formula & space group & theory & result \\
\hline
rhombohedral Ga₄LaRh₂Ru & No. 166 & r²SCAN & mean Bader basin volume V_Bader of La 23.5 Å^3; mean Bader basin volume V_Bader of Ru 16.1 Å^3; mean Bader basin volume V_Bader of Rh 20.1 Å^3; mean Bader basin volume V_Bader of Ga 14.6 Å^3 \\
monoclinic B₂O₆Sr₃ & No. 12 & r²SCAN & mean Bader basin volume V_Bader of Sr 16.6 Å^3; mean Bader basin volume V_Bader of B 1.6 Å^3; mean Bader basin volume V_Bader of O 15.6 Å^3 \\